[r2SCAN] Ag2AlBO4 in I-4: maximum thickness-shear-mode (TSM) coupling coefficient k² = 4.2 %, thin-film piezo coefficient e31f (max.) = 0.70 C m⁻², largest piezoelectric energy harvesting (PEH) figure of merit = 5.4 GPa
[r2SCAN] tetragonal CaCo2As2 in I4/mmm, tetragonal (remark: without LO-TO splitting): highest Γ-point phonon frequency = 278 cm-1
[HSE06 + SOC] monoclinic Ge5SeS4 in C2/m, monoclinic, electron transport: maximum power factor per unit relaxation time (PF/τ) at 300 K = 11 ×10¹⁰ W/(m K² s), maximum power factor per unit relaxation time (PF/τ) at 600 K = 38 ×10¹⁰ W/(m K² s), maximum power factor per unit relaxation time (PF/τ) at 900 K = 74 ×10¹⁰ W/(m K² s)
[r2SCAN+U] orthorhombic La2NiO4 in Cmce, orthorhombic, La 3d5/2 core level: binding energy with respect to the top of the valence band = 829.82 eV
[r2SCAN] BaSrPd2In4 in Amm2: resistivity ρ at 300 K = 27.0 μΩ·cm
[r2SCAN] hexagonal promethium sesquioxide: u_rms,∥c(Pm, 298 K) = 0.070 Å, u_rms of Pm perpendicular to c at 298 K = 0.072 Å, u_rms,∥c(O, 298 K) = 0.090 Å, u_rms of O perpendicular to c at 298 K = 0.088 Å
[r2SCAN + SOC] monoclinic Zn(HSO4)2 (zinc hydrogen sulfate) in P2_1/c, monoclinic, electron transport: maximum power factor per unit relaxation time (PF/τ) at 300 K = 3.1 ×10¹⁰ W/(m K² s), maximum power factor per unit relaxation time (PF/τ) at 600 K = 8.5 ×10¹⁰ W/(m K² s), maximum power factor per unit relaxation time (PF/τ) at 900 K = 15 ×10¹⁰ W/(m K² s)
[r2SCAN+U] RbMo(SO4)2 in P-3, at 300 K: Λ_median of heat-carrying phonons = 5.8 nm, median phonon group velocity (heat-carrying modes) = 2.3 km s⁻¹, median relaxation time τ of the heat carriers = 2.6 ps
[r2SCAN] tetragonal ZnBeSi2N4 in I-4, tetragonal, temperature: 600 K: lattice thermal conductivity (κl) along [100] = 20 W/mK, lattice thermal conductivity along the b axis = 20 W/mK, κL,c = 24 W/mK
[HSE06 + SOC] triclinic PtSi3P2 in P1, triclinic: largest principal value of the undoped σ/τ tensor at 600 K = 0.00039 ×10¹⁸ per Ω m s, largest principal value of the undoped σ/τ tensor at 900 K = 0.021 ×10¹⁸ per Ω m s, σ/τ (no doping, second principal direction, T = 600 K) = 0.00032 ×10¹⁸ per Ω m s, σ/τ (no doping, second principal direction, T = 900 K) = 0.016 ×10¹⁸ per Ω m s, smallest principal value of intrinsic σ/τ at 600 K = 8.9e-05 ×10¹⁸ per Ω m s, smallest principal value of intrinsic σ/τ at 900 K = 0.0060 ×10¹⁸ per Ω m s
[r2SCAN] tetragonal NaMgAs in P4/nmm, tetragonal: phonon cut-off frequency ν_max = 351 cm-1, highest zone-centre LO frequency = 320 cm-1, mean phonon frequency = 169 cm-1, Debye temperature θD from the average phonon frequency = 325 K, width of the widest forbidden frequency range between phonon bands = 7 cm-1, zero-point energy = 31.5 meV per atom
[r2SCAN] tetragonal SrZn2WN4 in I-42m, tetragonal, temperature: 600 K: frequency at 50% cumulative lattice thermal conductivity = 59 cm-1, frequency at 90% cumulative lattice thermal conductivity = 151 cm-1
[r2SCAN+U + SOC] rhombohedral CaNiF6 in R-3, rhombohedral, electron transport (remark: The electrons are so heavy that they may hop rather than move in bands, which the calculation assumes): thermopower S with 1e+18 carriers/cm³ at 300 K = -824 uV/K, thermopower S with 1e+19 carriers/cm³ at 300 K = -625 uV/K, thermopower S with 1e+20 carriers/cm³ at 300 K = -427 uV/K, thermopower S with 1e+21 carriers/cm³ at 300 K = -232 uV/K
[r2SCAN] YMoN3 in Pmc21 (remark: without LO-TO splitting): highest Γ-point phonon frequency = 927 cm-1
[r2SCAN] rhombohedral Al2(SeO4)3 (aluminum selenate) in R-3, rhombohedral: cV(298 K) = 0.600 kJ/(kg K)
[r2SCAN+rVV10 and r2SCAN] monoclinic Ba5TeS4 in C2/m, monoclinic: wavenumber of the most intense infrared band = 150 cm-1, IIR of the strongest band = 811 km/mol, total infrared absorption intensity = 3333 km/mol, frequency of the highest polar LO mode = 242 cm-1
[r2SCAN + SOC] tetragonal In2GeS in I-42d, tetragonal, p-type conduction (remark: The undoped crystal's own electrons and holes change the coefficient by 10 μV/K or more up to 10¹⁹ per cm³ at 600 K and up to 10²⁰ at 900 K, and the second set's often at heavier doping and lower temperature too. Those values, of which some even have their sign reversed, hang on the gap, and on giving electrons and holes the same relaxation time. r2SCAN usually makes a gap too narrow. HSE06 gives these bands a gap of 0.70 eV): maximum power factor per unit relaxation time (PF/τ) at 300 K = 25 ×10¹⁰ W/(m K² s), maximum power factor per unit relaxation time (PF/τ) at 600 K = 57 ×10¹⁰ W/(m K² s), maximum power factor per unit relaxation time (PF/τ) at 900 K = 76 ×10¹⁰ W/(m K² s)
[r2SCAN] orthorhombic LaY7O12 in I2_12_12_1, orthorhombic: phonon cut-off frequency ν_max = 612 cm-1, highest zone-centre LO frequency = 612 cm-1, mean phonon frequency = 311 cm-1, Debye temperature θD from the average phonon frequency = 596 K, width of the widest forbidden frequency range between phonon bands = 31 cm-1, zero-point energy = 57.8 meV per atom
[r2SCAN] rhombohedral ZnIn2TiO6 in R3, rhombohedral (remark: signs depend on the cell's orientation): piezoelectric coefficient d11 = -8.1 pC/N, piezoelectric coefficient d14 = 17.1 pC/N, piezoelectric coefficient d15 = 30.8 pC/N, piezoelectric coefficient d22 = 6.6 pC/N, piezoelectric coefficient d31 = 3.6 pC/N, piezoelectric coefficient d33 = 19.6 pC/N
[r2SCAN] orthorhombic Li4TaN3 in Ibca, orthorhombic: one-dimensional r.m.s. amplitude of vibration of lithium atoms at 0 K = 0.080 Å, one-dimensional r.m.s. amplitude of vibration of tantalum atoms at 0 K = 0.027 Å, one-dimensional r.m.s. amplitude of vibration of nitrogen atoms at 0 K = 0.055 Å
[r2SCAN] MgRh2SnO6 in R3 (remark: without LO-TO splitting): highest Γ-point phonon frequency = 631 cm-1
[r2SCAN] post-aragonite barium carbonate: one-dimensional r.m.s. amplitude of vibration of barium atoms at 298 K = 0.102 Å, one-dimensional r.m.s. amplitude of vibration of carbon atoms at 298 K = 0.097 Å, one-dimensional r.m.s. amplitude of vibration of oxygen atoms at 298 K = 0.122 Å
[r2SCAN] trigonal Gd2CF2 in P-3m1, trigonal: minimum Gd–F interatomic distance = 2.42 Å, minimum Gd–C interatomic distance = 2.55 Å
[r2SCAN] orthorhombic FeAl3Si2 in Pbcn, orthorhombic: electron-phonon coupling strength = 0.51, relative contribution of the three lowest phonon branches to λ = 10 %, critical temperature for superconductivity = 2.1 K, Tc (anisotropic) = 2.2 K, Tc (McMillan) = 2.4 K, Tc^AD = 2.4 K